According to WC, neutral interstitial H (H(i)) in alpha-bismuth(III) arsenate (supercell size: 24 atoms, reference: pure elements) (remark: doubtful: it includes the strain energy of another functional's geometry) has a formation enthalpy of 0.31 eV.